| Crystal | System | Functional | Remark | Segregation energy from a substitutional site in bulk Ir (negative if bound) [eV] |
|---|---|---|---|---|
| S impurity at the Σ7 (321)[-111] symmetric tilt grain boundary of face-centered cubic Ir | X_Ir substitutional at the GB, distance to GB plane 0.5 Å, one X atom per 0.83 nm² | DFT-r2SCAN | this method missed its lab check | -1.40 |